First-principles data

- BaO20Sr in #89, +2% [110] uniaxial strain, lateral dimensions fixed: LDA density of states within about 0.4 eV of the Fermi level 0.606 states/eV per atom
- N6Ti5Zr in #12, uniaxial strain ∥ [010]: +1.2%: PBEsol density of states within about 0.4 eV of the Fermi level 0.399 states/eV per atom, energy relative to the unstrained cell 1.910 meV/atom, uniaxial stress, positive in tension 5.014 GPa